Crystal  Case  Functional  Remark  Result
amorphous Si3N4 with 4.3 NH2 and 4.3 NH per nm²  reaction [C2H3O2]* + Mo(NtBu)2(NMe2)2 → NMe2* + [C2H3O2]Mo(NtBu)2(NMe2) (Mo(NtBu)2(NMe2)2 = bis(tert-butylimido)bis(dimethylamido)molybdenum) at a full inhibitor layer of acetic acid (bound by AcOH + NH2* → C2H3O2* + NH3; 4.3 per nm²), 1.16 nm² cell, gas at 10 Pa  transition-state theory on HSE06-D3(BJ)//r2SCAN+rVV10  not checked against measurements; an unconfirmed saddle; crowded by its periodic images; its edge-sharing tetrahedra may be unusually reactive; one patch of a glass that a learned potential made; other bonds change too; the slab has a lower form; with estimated vibrations  log10 k_fwd (k_fwd in s⁻¹, adsorbed reactant) at 250 °C -14.0
clean W(110)  reaction [C5H4N]* + HfCp(NMe2)3 → NMe2* + [C5H4N]Hf(C5H5)(NMe2)2* (HfCp(NMe2)3 = (cyclopentadienyl)tris(dimethylamido)hafnium) at a full inhibitor layer of pyridine (bound by pyridine → C5H4N* + ½ H2; 4.7 per nm²), 1.48 nm² supercell, gas pressure 10 Pa  transition-state theory on rev-vdW-DF2//r2SCAN+rVV10  not checked against measurements; from a constrained structure, not a true saddle; with estimated vibrations  log10 k_fwd (k_fwd in s⁻¹, adsorbed reactant) at 250 °C -50.7
bare Cu(111)  reaction [C4H9S]* + Si2Cl6 → Cl* + [C4H9S]Si(SiCl3)Cl2 at a full inhibitor layer of butanethiol (bound by BuSH → C4H9S* + ½ H2; 6.1 per nm²), 1.48 nm² cell, gas at 10 Pa  transition-state theory on optB88-vdW//r2SCAN+rVV10  not checked against measurements; a surface atom is drawn up, over an unknown barrier; an inhibitor lifts off the surface, over an unknown barrier; from a constrained structure, not a true saddle; with estimated vibrations  log10 k_fwd (k_fwd in s⁻¹, adsorbed reactant) at 400 °C -7.3
hydroxylated monoclinic ZrO2(-111), with 4.5 bridging OH per nm², carrying the product of O-H* + MoO2Cl2 → O-MoO2Cl* + HCl  reaction MoO2Cl* + H2 → MoHOCl(OH)*, 1.33 nm² supercell, gas pressure 10 Pa  transition-state theory on optB88-vdW//r2SCAN+rVV10  not checked against measurements; the precursor's own reaction is doubtful; with estimated vibrations  log10 k_fwd (k_fwd in s⁻¹, adsorbed reactant) at 250 °C -5.3
clean Ru(0001)  reaction HfCp(NMe2)3 → Hf(C5H5)(NMe2)2* + NMe2* (HfCp(NMe2)3 = (cyclopentadienyl)tris(dimethylamido)hafnium) at a full inhibitor layer of isopropanol (bound by iPrOH → C3H7O* + ½ H2; 3.8 per nm²), 1.57 nm² supercell, gas pressure 10 Pa  transition-state theory on rev-vdW-DF2//r2SCAN+rVV10  not checked against measurements; from a constrained structure, not a true saddle; the inhibitors move aside, over an unknown barrier; with estimated vibrations  log10 k_fwd (k_fwd in s⁻¹, adsorbed reactant) at 250 °C -16.7
methylated a-SiO2 slab modeling SiOCH, bearing 2.8 Si-CH3 groups and 1.4 OH groups per nm²  reaction O-[C4H12NSi]* + CoCp2 → O-Co(C5H5)* + [C4H12NSi]C5H5 (CoCp2 = bis(cyclopentadienyl)cobalt) at a full inhibitor layer of bis(dimethylamino)dimethylsilane (bound by SiMe2(NMe2)2 + H* → SiC4H12N* + C2H7N; 0.7 per nm²), 1.45 nm² supercell, gas pressure 10 Pa  transition-state theory on optB88-vdW//r2SCAN+rVV10  not checked against measurements; from a constrained structure, not a true saddle; one patch of a glass that a learned potential made; the slab may have a lower form; with estimated vibrations  log10 k_fwd (k_fwd in s⁻¹, adsorbed reactant) at 250 °C -30.3
H-capped germanium (100)-(2×1) surface, one H on each atom of the dimers  reaction Ge-H* + Ge2H6 → Ge-GeH3* + GeH4, 1.28 nm² supercell, gas pressure 10 Pa  transition-state theory on ωB97M-V//r2SCAN+rVV10  r2SCAN+rVV10 missed its lab check on sticking probabilities; a lower path may exist; with estimated vibrations  log10 k_fwd (k_fwd in s⁻¹, adsorbed reactant) at 250 °C -13.7
amorphous Al2O3 with 7.2×10¹⁴ OH/cm²  reaction Mo(CO)6 → Mo(CO)5* + CO at a full inhibitor layer of butyltrihydroxysilane (bound by Si(nBu)(OH)3 + OH* → SiC4H11O3* + H2O; 3.6 per nm²), less one molecule per cell,, 1.11 nm² supercell, gas pressure 10 Pa  transition-state theory on optB88-vdW//r2SCAN+rVV10  not checked against measurements; one patch of a glass that a learned potential made; the slab has a lower form; with estimated vibrations  log10 k_fwd (k_fwd in s⁻¹, adsorbed reactant) at 250 °C -9.6
Cu2O(100) with 5.6 bridging OH/nm² (model of native copper oxide)  reaction Hf(OiPr)4 → Hf(OiPr)3* + OiPr* (with further changes of bonds; Hf(OiPr)4 = tetraisopropoxohafnium), 1.43 nm² supercell, gas pressure 10 Pa  transition-state theory on rev-vdW-DF2//r2SCAN+rVV10  this method missed its lab check on sticking probabilities; a lower path may exist; crowded by its periodic images; includes a rearrangement of the surface; with estimated vibrations  log10 k_fwd (k_fwd in s⁻¹, adsorbed reactant) at 250 °C 6.7
bare TiN(100)  reaction [C4H9S]* + HfCl4 → Cl* + [C4H9S]HfCl3 at a full inhibitor layer of butanethiol (bound by BuSH → C4H9S* + ½ H2; 5.6 per nm²), 1.78 nm² cell, gas at 10 Pa  transition-state theory on optB88-vdW//r2SCAN+rVV10  not checked against measurements; from a constrained structure, not a true saddle; the reference layer relaxed to a lower form; the top may be a constrained point on the way into the layer; with estimated vibrations  log10 k_fwd (k_fwd in s⁻¹, adsorbed reactant) at 250 °C -14.7
Si(100)-(2×1), with one H on each dimer atom  reaction TiI4 → TiI3* + I* (opening one of the surface's Si-Si bonds), 1.18 nm² cell, gas at 10 Pa  transition-state theory on rev-vdW-DF2//r2SCAN+rVV10  this method missed its lab check on sticking probabilities; with estimated vibrations  log10 k_fwd (k_fwd in s⁻¹, adsorbed reactant) at 250 °C -1.1
clean Pt(111)  reaction Hf(NMe2)4 → Hf(NMe2)3* + NMe2* (Hf(NMe2)4 = tetrakis(dimethylamido)hafnium) at a full inhibitor layer of aniline (bound by aniline → aniline*; 1.8 per nm²), 1.67 nm² supercell, gas pressure 10 Pa  transition-state theory on optB88-vdW//r2SCAN+rVV10  not checked against measurements; an unconfirmed saddle; the inhibitors move aside, over an unknown barrier; with estimated vibrations  log10 k_fwd (k_fwd in s⁻¹, adsorbed reactant) at 250 °C -5.4
wurtzite CoO(0001) with 5.7 bridging OH per nm² (a model of cobalt's native oxide)  reaction O-H* + Ru(EtCp)2 → O-Ru(EtCp)* + EtCpH (Ru(EtCp)2 = bis(ethylcyclopentadienyl)ruthenium) at a full inhibitor layer of butanethiol (bound by BuSH + OH* → C4H9S* + H2O; 5.7 per nm²), less one molecule per cell,, 1.40 nm² cell, gas at 10 Pa  transition-state theory on rev-vdW-DF2//r2SCAN+rVV10  not checked against measurements; a structure isn't fully relaxed; from a constrained structure, not a true saddle; this method nearly closes the oxide's gap; with estimated vibrations  log10 k_fwd (k_fwd in s⁻¹, adsorbed reactant) at 250 °C -42.0
clean Mo(110)  reaction [C5H7O2]* + Ru(tmm)(CO)3 → [C5H7O2]Ru(tmm)(CO)2* + CO (Ru(tmm)(CO)3 = tricarbonyl(trimethylenemethane)ruthenium) at a full inhibitor layer of acetylacetone (enol) (bound by Hacac → C5H7O2* + ½ H2; 3.3 per nm²), less one molecule per cell,, 1.54 nm² supercell, gas pressure 10 Pa  transition-state theory on optB88-vdW//r2SCAN+rVV10  not checked against measurements; from a constrained structure, not a true saddle; the constraint may raise the top; with estimated vibrations  log10 k_fwd (k_fwd in s⁻¹, adsorbed reactant) at 250 °C -1.2
amorphous TiO2 with 4.1×10¹⁴ OH/cm²  reaction O-H* + HfCp2Me2 → O-Hf(C5H5)Me2* + CpH (HfCp2Me2 = bis(cyclopentadienyl)dimethylhafnium), 1.46 nm² supercell, gas pressure 10 Pa  transition-state theory on optB88-vdW//r2SCAN+rVV10  r2SCAN+rVV10 missed its lab check on sticking probabilities; one patch of a glass that a learned potential made; with estimated vibrations  log10 k_fwd (k_fwd in s⁻¹, adsorbed reactant) at 250 °C 2.1
amorphous WO3 with 4.1 OH/nm² (model of the native oxide on W)  reaction HfCp(NMe2)3 → Hf(C5H5)(NMe2)2* + NMe2* (HfCp(NMe2)3 = (cyclopentadienyl)tris(dimethylamido)hafnium), 1.46 nm² supercell, gas pressure 10 Pa  transition-state theory on HSE06-D3(BJ)//r2SCAN+rVV10  r2SCAN+rVV10 missed its lab check on sticking probabilities; one patch of a glass that a learned potential made; with estimated vibrations  log10 k_fwd (k_fwd in s⁻¹, adsorbed reactant) at 250 °C 12.0
amorphous HfO2 with 6.7 OH per nm²  reaction [C5H13O2Si]* + Ru(EtCp)2 → EtCp* + [C5H13O2Si]Ru(EtCp)* (Ru(EtCp)2 = bis(ethylcyclopentadienyl)ruthenium) at a full inhibitor layer of trimethoxy(propyl)silane (bound by Si(nPr)(OMe)3 + H* → SiC5H13O2* + CH4O; 2.5 per nm²), 1.19 nm² cell, gas at 10 Pa  transition-state theory on HSE06-D3(BJ)//r2SCAN+rVV10  not checked against measurements; from a constrained structure, not a true saddle; one patch of a glass that a learned potential made; with estimated vibrations  log10 k_fwd (k_fwd in s⁻¹, adsorbed reactant) at 250 °C -35.3